Calculated properties

With r²SCAN+rVV10, we obtain for double perovskite UMgSr₂O₆ a formation energy of -3.4 eV/atom.
Calculations on MgCaSb (P4/nmm) with GGA-PBEsol yield a formation energy of -0.6 eV/atom.
With r²SCAN+rVV10, we obtain for SnCdAsP (I2₁2₁2₁) a formation energy of -0.2 eV/atom.
With r²SCAN, we obtain for Sn₄Ir₃ (Pnma) a formation energy of -0.2 eV/atom.
With r²SCAN+rVV10, we obtain for In₃Au₃Pd₂ (P6̄2m) a formation energy of -0.4 eV/atom.
With r²SCANh, we obtain for InCu₁₅Ba₁₆O₂₄ (Cm) (spin-unpolarized) a formation energy of -1.8 eV/atom.
Calculations on SnInCo₂ (Fm3̄m) with r²SCAN yield a formation energy of 0.2 eV/atom.
Calculations on Au₄Cr (I4/m) with r²SCAN yield a formation energy of -0.1 eV/atom.
Calculations on Co₆C₁₃O₁₂S₂ (Cc) with r²SCAN+rVV10 yield a formation energy of -0.6 eV/atom.
Calculations on AlK₃Se₃ (P2₁/c) with r²SCAN yield a formation energy of -1.4 eV/atom.
With r²SCAN+rVV10, we obtain for Nd₅As₂O₁₀Cl (C2/m) a formation energy of -3.1 eV/atom.
Calculations on ZnAu₂Mg (Fm3̄m) (spin-unpolarized) with r²SCAN yield a formation energy of -0.4 eV/atom.
Calculations on NbBe₃₅O₃₆ (P1) with r²SCAN yield a formation energy of -2.9 eV/atom.
Calculations on BaCa₂C₂O₆F₂ (Cmcm) with r²SCAN+rVV10 yield a formation energy of -2.9 eV/atom.
With GGA-PBEsol, we obtain for AlCd₂AgS₄ (I4̄2m) a formation energy of -0.7 eV/atom.
With r²SCAN+rVV10, we obtain for Ga₄Se₃S (P6₃mc) a formation energy of -0.7 eV/atom.
Calculations on Ca8InCr7F40 (P-1) with r²SCAN+U yield a formation energy of -3.5 eV/atom.
With r²SCAN+rVV10, we obtain for AuGdTe₂ (P4̄2₁m) a formation energy of -1.0 eV/atom.
With r²SCAN+rVV10, we obtain for Sc3HgS (Pnma) a formation energy of -1.1 eV/atom.
Calculations on PtSc₂Si₃ (Amm2) with r²SCAN yield a formation energy of -0.6 eV/atom.
With r²SCAN, we obtain for Pd₂NpSi₂ (I4/mmm) a formation energy of -0.8 eV/atom.
Calculations on PtLi₂Sb (F4̄3m) with r²SCAN+rVV10 yield a formation energy of -0.7 eV/atom.
With r²SCAN, we obtain for Zn₁₁Mn₃ (Immm) a formation energy of 0.0 eV/atom.
Calculations on RbCo3O6 (C2/m) with r²SCAN yield a formation energy of -1.4 eV/atom.
Calculations on ZrLa₂Se₅ (Pnma) with r²SCAN yield a formation energy of -2.1 eV/atom.
Calculations on Ru₅Fe₁₁ (P4/mmm) with r²SCAN yield a formation energy of 0.0 eV/atom.
Calculations on GaInMgTe₄ (I4̄) with r²SCAN yield a formation energy of -0.6 eV/atom.
With r²SCAN+rVV10, we obtain for SrTl₂Te₂ (R3̄m) a formation energy of -1.0 eV/atom.
With r²SCAN, we obtain for Fe₄Er₃Ge₄ (Immm) a formation energy of -0.5 eV/atom.
With r²SCAN, we obtain for HfBa₂O₄ (I4/mmm) a formation energy of -3.4 eV/atom.
Calculations on Mo₂O₁₃P₃ (P2₁/c) with r²SCAN+U yield a formation energy of -2.2 eV/atom.
Calculations on Al₄₀Sc₂₄O₉₅Te (P1) with r²SCAN yield a formation energy of -3.4 eV/atom.